DFT results

r2SCAN+rVV10 gives the •Ge≡Ge3 defect near the GeO₂/Ge(111) interface (1.0 Å into the Ge from interface 1, total charge 0, reaction: Ge• + H2 → Ge-H + H) (remark: one path at one site in one model; the released atom ends up bonded, not free; may include a change elsewhere in the stack; the reactants have a lower arrangement; not checked against measurements) a formation energy of the initial state from the neutral dangling bond and gas-phase H₂ of 0.34 eV.